NiCu2Al (space group F-43m), at 6 GPa
functional: PBEsol
lowest optical phonon frequency at Γ (imaginary shown as negative): 188.3 1/cm

P, atomically thin sheet, +0.8% equibiaxial in-plane strain
functional: SevenNet-l3i5 (machine-learned potential)
lowest optical phonon frequency at Γ (imaginary shown as negative): 138.4 1/cm

rhombohedral Sb (space group R-3m), +2.25% biaxial strain in the (0001) plane
functional: WC
lowest optical phonon frequency at Γ (imaginary shown as negative): 65.20 1/cm

hcp Mg (space group P6₃/mmc), (11-20) biaxial strain, ε = -3.6%
functional: PBEsol
lowest optical phonon frequency at Γ (imaginary shown as negative): 125.2 1/cm

ordered In₀.₇₅Ga₀.₂₅Se₀.₇₅S₀.₂₅ (space group P3m1)
functional: PET-OMat-S+D3(BJ) (machine-learned potential)
lowest optical phonon frequency at Γ (imaginary shown as negative): 18.64 1/cm

BeCdSeTe (space group P3m1)
functional: r2SCAN
lowest optical phonon frequency at Γ (imaginary shown as negative): 50.09 1/cm

GeSi₂ (space group P3m1), (11-20) biaxial strain, ε = -0.8%
functional: GFN1-xTB (tight binding)
lowest optical phonon frequency at Γ (imaginary shown as negative): 61.73 1/cm

CdHgSeTe (space group R3m)
functional: MACE-MPA-0 (machine-learned potential)
lowest optical phonon frequency at Γ (imaginary shown as negative): 29.40 1/cm

ordered Hf₀.₅Zr₀.₅O₂ (space group P-4m2), under 9 GPa
functional: PBEsol
lowest optical phonon frequency at Γ (imaginary shown as negative): 126.8 1/cm

HfSSe (space group P3m1), +1% biaxial (0001) strain at constant perpendicular cell length
functional: MACE-MPA-0+D3(BJ) (machine-learned potential)
lowest optical phonon frequency at Γ (imaginary shown as negative): 123.6 1/cm

ordered Sc₀.₅Al₀.₅N (space group P4/mmm), (100) biaxial strain, ε = -1.5%
functional: PBE
lowest optical phonon frequency at Γ (imaginary shown as negative): 181.7 1/cm

IrScSi₃ (space group I4mm)
functional: PBE
lowest optical phonon frequency at Γ (imaginary shown as negative): 87.55 1/cm

Fe₂CO (space group R-3m)
functional: PET-OMat-S (machine-learned potential)
lowest optical phonon frequency at Γ (imaginary shown as negative): -194.9 1/cm

ordered Al₀.₇₅In₀.₂₅As (space group P-43m), in the InGa₃As₄ lattice
functional: PET-MAD-S 1.6 (machine-learned potential)
lowest optical phonon frequency at Γ (imaginary shown as negative): 73.56 1/cm

α-AlLiO₂
functional: PBEsol
lowest optical phonon frequency at Γ (imaginary shown as negative): 256.2 1/cm
average ε∞: 3.113
n∞ (orientational average): 1.764
refractive index difference ne − no: -0.053
measured: AlLiO2 (phase not stated): refractive index = 1.6223 (at 589 nm, middle principal value)

Ni₂Co₃Si₁₀ (space group R-3m)
functional: MACE-MPA-0 (machine-learned potential)
lowest optical phonon frequency at Γ (imaginary shown as negative): 63.49 1/cm